EV93 gives the neutral B self-interstitial (Bᵢ) in Ga₃Al₄BN₈ in Cm (simulation box of 48 atoms) a calculated largest spacing between adjacent energy levels near the Fermi level of 1.371 eV and a calculated occupied-unoccupied gap of 0.724 eV. RS-DDH gives potassium substituting for rubidium in rubidium metaphosphate (RbPO3) in P21/c, no. 14 (1 of 8 replaced) a calculated largest spacing between adjacent energy levels near the Fermi level of 9.446 eV and a calculated occupied-unoccupied gap of 9.446 eV. GGA-PBEsol predicts that Cl substituting for O (site 2 of 3) in CsTaP2O8 in C2/m (1 in 24) has a calculated largest spacing between adjacent energy levels near the Fermi level of 3.485 eV and a calculated occupied-unoccupied gap of 0.000 eV. LDA gives an In atom occupying a Ge lattice site (In_Ge) in wurtzite-stannite copper zinc germanium sulfide (substituted fraction x = 1/4) a calculated largest spacing between adjacent energy levels near the Fermi level of 0.569 eV and a calculated occupied-unoccupied gap of 0.000 eV. As measured, undoped Cu2ZnGeS4 (orthorhombic, Pmn21) has a band gap of 2.04 eV.